Calculated properties

formula  space group  method  result
Rb2AgCuBr4Cl2  #139  r2SCAN+U+rVV10  real permittivity ε′ at 633 nm 0.33; imaginary dielectric function ε_2(633 nm) 1.9
TlCr3S5  C2/m  r2SCAN  mean Bader effective charge Q_B of Tl 0.67 e; mean Bader effective charge Q_B of Cr 1.40 e; mean Bader effective charge Q_B of S -0.97 e
intermetallic Y3Fe2Ir4  #2  r2SCAN  cell volume per atom 17.4 Å3/atom
Y3CoSi2 (yttrium cobalt silicide)  #62  r2SCAN  C44 64.9 GPa; C55 44.8 GPa; C66 59.3 GPa
Sr2ThH8 (strontium thorium hydride)  #71  r2SCAN shifted to the HSE06 gap  computed absorption onset energy minus bandgap 0.86 eV; direct absorption onset at α = 10 μm⁻¹ 3.31 eV; optical absorption coefficient for vertical transitions at a wavelength of 589 nm 0.00 per μm; photovoltaic efficiency limit of a 0.5 μm film from direct optical transitions 1.7 %
Cs2LiCl3 (cesium lithium chloride)  #15  r2SCAN+rVV10 shifted to the HSE06 gap  n(0) 1.61; high-frequency dielectric constant 2.58; index of refraction at 589 nm 1.62; static electronic birefringence 0.009; birefringence at a wavelength of 589 nm 0.009; Abbe number V_d 50
intermetallic Ti3Pt2Zn2  #65  r2SCAN  C11 295 GPa; C12 104 GPa; C13 112 GPa; C22 321 GPa; C23 56.1 GPa; C33 320 GPa
La2Au4GeBi  #164  r2SCAN  modulus of rigidity (G) 15.9 GPa; Young's modulus 44.7 GPa; Poisson's ratio ν 0.41; D_calc 11.6 g/cc; modulus of hydrostatic compression 80.7 GPa; universal elastic anisotropy (A_U) 0.79
Y6RhO12 (yttrium rhodium oxide)  #148  r2SCAN  magnetic moment per atom 0.00 μB per atom
intermetallic SrCu2Zn4  #139  r2SCAN  Cu 3d PDOS per atom integrated over occupied states 9.8; occupied Cu 3d band center relative to the Fermi level -2.89 eV; Zn 3d PDOS per atom integrated over occupied states 10; occupied Zn 3d band center relative to the Fermi level -7.50 eV
intermetallic ScCu9Ga2  #166  r2SCAN  unscreened free-electron (Drude) plasma energy 5.09 eV; minimum unscreened plasma energy over polarizations 4.87 eV; first (lowest) plasmon energy 13.46 eV; plasmonic FOM (−Re ε/Im ε) at 633 nm 0.70; solar energy absorption of an opaque layer 27 %; luminous transmittance of a 10 nm thick film 25 %
intermetallic Sr3Mg2Al7  #166  r2SCAN  spectral position of the reflectivity minimum 620 nm; reflectance R(λ_dip) 62 %
intermetallic HfZn2In  #123  r2SCAN  incompressibility 106 GPa
intermetallic HfNbPd  #129  r2SCAN  reflectance at 450 nm 50 %; reflectance at 550 nm 53 %; reflectance at 633 nm 55 %; reflectance at 650 nm 55 %
Ba2Sn2Bi2As  C2/m  r2SCAN+rVV10  Sn–As nearest-neighbor distance 2.70 Å; Sn–Bi nearest-neighbor distance 3.05 Å; Ba–As nearest-neighbor distance 3.24 Å
Y5TiP6  C2/m  r2SCAN  average Bader volume of Y 14.8 Å^3; average Bader volume of Ti 10.8 Å^3; average Bader volume of P 28.9 Å^3